Task: estimate the rev-vdW-DF2 result for CCHCCHCH(C)O* on Ru(10-15) (remark: this method missed its lab check).
Answer: formation energy relative to CH<sub>4</sub>(g), H<sub>2</sub>O(g) and H<sub>2</sub>(g) 5.91 eV

Q: What does rev-vdW-DF2 give for SiCl2SiCl3 adsorbed on Si-terminated CoSi2(111) precovered with 2.0 Co(Cp) per nm² (1.49 nm² cell) (remark: this method missed its lab check on clean surfaces)?
A: The formation energy relative to HCl(g), SiH<sub>4</sub>(g) and H<sub>2</sub>(g) is -5.58 eV.

Q: What does HISS give for F on O's site in amorphous In-Ga-Zn oxide (In:Ga:Zn = 2:3:1) (at an O site originally bonded to Ga at 1.87 Å, Ga at 1.93 Å, In at 2.18 Å, Fermi level at the conduction band minimum, against ½F2 and ½O2) (remark: a learned potential made the glass; not checked against measurements; one site in one model)?
A: The defect formation energy, q = +1 is -0.44 eV and the defect formation energy, q = -1 is 1.66 eV.

Task: estimate the rev-vdW-DF2 result for Ni(cyclo[C(CHCH3)CHCHCHCH])(EtCp) adsorbed on Ni/Si-terminated NiSi(111) (remark: this method missed its lab check; some starts fell apart, so it may be short-lived).
Answer: formation energy (reference species: Ni(s), CH<sub>4</sub>(g), H<sub>2</sub>(g)) 11.95 eV

Task: estimate the r2SCAN+rVV10//rev-vdW-DF2 result for RhCl on O-precovered Rh(211) (7.5 O/nm²) (simulation cell of 1.07 nm² in the surface plane) (remark: the same calculation in rev-vdW-DF2 missed its lab check on clean surfaces; the layer rearranges into a higher form than its reference, and a lower one may exist; the slab's lower magnetic state isn't used).
Answer: formation energy (reference species: Rh(s), HCl(g), H<sub>2</sub>(g)) -0.64 eV and change in adsorption energy relative to the clean surface (positive = weaker binding) 0.74 eV

Q: What does rev-vdW-DF2 give for the cyclic adsorbate cyclo[C(CH<sub>2</sub>CH<sub>3</sub>)(O)CCHCHCHCH] on a Mo(321) slab (remark: this method missed its lab check)?
A: The formation energy relative to CH<sub>4</sub>(g), H<sub>2</sub>O(g) and H<sub>2</sub>(g) is 5.05 eV.

Q: What does HISS give for oxygen vacancy near the a-HfO<sub>2</sub>/a-InGaZn<sub>4</sub>O<sub>7</sub> interface (2.0 Å from interface 2 in a-InGaZn<sub>4</sub>O<sub>7</sub>, coordinated by 1 Ga, 1 In and 2 Zn, E<sub>F</sub> at the a-InGaZn<sub>4</sub>O<sub>7</sub> VBM, chemical potential referenced to O<sub>2</sub> molecules) (remark: one site in one model; includes a wider rearrangement of the stack; not checked against measurements)?
A: The formation energy (q = 0) is 4.15 eV.

Q: What does RPBE//rev-vdW-DF2 give for Al(CH3)3I adsorbed on Al/Sc-terminated Al3Sc(111) (remark: the same calculation in rev-vdW-DF2 missed its lab check; an adsorbate has partly split)?
A: The formation energy relative to Al(s), CH<sub>4</sub>(g), HI(g) and H<sub>2</sub>(g) is 0.65 eV.

Q: What does r2SCAN+rVV10//rev-vdW-DF2 give for adsorbed CCHCHCC on NiAl(110) (mixed Al/Ni termination, O precoverage 8.5 nm⁻²) (simulation cell of 0.94 nm² in the surface plane) (remark: the same calculation in rev-vdW-DF2 missed its lab check on clean surfaces; the layer rearranges into a higher form than its reference, and a lower one may exist)?
A: The formation energy w.r.t. CH<sub>4</sub>(g) + H<sub>2</sub>(g) is 8.82 eV and the change in adsorption energy relative to the clean surface (positive = weaker binding) is 0.76 eV.

Task: estimate the HISS result for the F_O defect in amorphous InGaZnO<sub>4</sub> with a low mass density of 4.75 g cm⁻³ (where the host O had bonds of 1.82 Å to Ga and 2.07 and 2.17 Å to In, Fermi level at the bottom of the conduction band, with respect to 1/2 F<sub>2</sub> and 1/2 O<sub>2</sub>) (remark: a learned potential made the glass; not checked against measurements; one site in one model).
Answer: defect formation energy, q = +1 -0.18 eV and defect formation energy, q = -1 -0.73 eV

Task: estimate the RPBE//rev-vdW-DF2 result for cyclo[CCCHCHCH] adsorbed on Co/Si-terminated CoSi(100) precovered with 16.2 Si per nm² (1.17 nm² cell) (remark: the same calculation in rev-vdW-DF2 missed its lab check on clean surfaces; the surface itself rearranges; the layer rearranges into a lower form than its reference; the layer is metastable).
Answer: formation energy w.r.t. CH<sub>4</sub>(g) + H<sub>2</sub>(g) 6.20 eV and change in adsorption energy relative to the clean surface (positive = weaker binding) -1.62 eV

Q: What does r2SCAN+rVV10//rev-vdW-DF2 give for CH<sub>3</sub>O adsorbed on (10-11)-oriented ε-TaN terminated by nitrogen atoms (remark: the same calculation in rev-vdW-DF2 missed its lab check)?
A: The formation energy relative to CH<sub>4</sub>(g), H<sub>2</sub>O(g) and H<sub>2</sub>(g) is -1.23 eV.